With LDA on r2SCAN+rVV10 geometries, we obtain for an unsupported 6-cation-layer (001) slab cleaved from ferroelectric o-Hf0.5Zr0.5O2 (Pca21) (polar axis c, Hf and Zr in alternate planes, at +3% biaxial strain, with 1 × (OH⁻ added on the positive face and H⁺ added on the negative face) per 28 Å² cell) (remark: not checked against measurements; includes the effect of the field from its faces' net charge; rough, as the bare film leaves this phase) an adsorption energy ΔE_ads of H2O on the bare slab, normalized per pair of surface charges added (negative if stabilizing) of -0.541 eV.
Calculations on a free-standing (011) film of 8 cation layers cut from polar orthorhombic (Pca21) ZrO2 (polar axis c, with 1 H2O taken up on each face and 1 × (H⁺ taken off on the positive face and H⁺ added on the negative face) per 38 Å² cell) with r2SCAN on r2SCAN+rVV10 geometries (remark: not checked against measurements; rough, as the bare film leaves this phase) yield an E_ads(H2O) per cell vs. the bare slab (negative = favourable) of -2.341 eV.
Calculations on an unsupported 6-cation-layer (001) slab cleaved from ferroelectric o-HfO2 (Pca21) (polar axis ∥ c, biaxial strain ε = -3%, 1 × (OH⁻ on the +P face, H⁺ on the −P face) added per 25 Å² surface cell) with r2SCAN+rVV10 (remark: not checked against measurements; rough, as the bare film leaves this phase) yield an adsorption energy ΔE_ads of H2O on the bare slab, normalized per pair of surface charges added (negative if stabilizing) of -0.919 eV.
With LDA on r2SCAN+rVV10 geometries, we obtain for a free-standing wurtzite (P6_3mc) ZnO(0001) slab with 3 cation layers (2×2 cell, with 1 × (O²⁻ added on the positive face and O²⁻ taken off on the negative face) per 36 Å² cell) (remark: not checked against measurements; rough, as the bare film leaves this phase) a total-energy difference from the pristine slab per charge pair introduced at the surfaces (negative = stabilizing) of 3.085 eV.